Computed values

Ba3AlO in #221 was studied in PET-OMAD-S (machine-learned potential), where its longitudinal speed of sound in a polycrystal equals 3.572 km/s, its transverse speed of sound in a polycrystal equals 2.050 km/s and its elastic Debye temperature equals 214.3 K. Mg2ZrS2O2 in #8 was studied in PBEsol, where its longitudinal speed of sound in a polycrystal equals 6.276 km/s, its transverse speed of sound in a polycrystal equals 3.094 km/s and its elastic Debye temperature equals 399.0 K. TaRuP in #216 was studied in PET-MAD-S 1.6+D3(BJ) (machine-learned potential), where its longitudinal speed of sound in a polycrystal equals 5.638 km/s, its transverse speed of sound in a polycrystal equals 2.761 km/s and its elastic Debye temperature equals 362.9 K. MgZnSe2 in I-42d was studied in PBEsol, where its longitudinal speed of sound in a polycrystal equals 4.414 km/s, its transverse speed of sound in a polycrystal equals 2.171 km/s and its elastic Debye temperature equals 251.0 K.